When a pyroxene SrCoGe$_2$O$_6$(111) slab is calculated with r2SCAN meta-GGA, the γ$_{surf}$ is 0.86 J/m².

When a neutral missing Fe atom (VFe) in inverse Heusler Fe$_2$CoGa (iron chemical potential at its upper limit) is calculated with r2SCAN meta-GGA, the formation energy E$_f$ is 0.22 eV.

When RuTeSe (space group P213) is calculated with r2SCAN+rVV10, the magnetic moment per atom is 0.00 μ_B/atom.

We ran r2SCAN meta-GGA on YAl7N8 (space group Cm) and found that its shear modulus is 93 GPa and its tensile modulus is 240 GPa.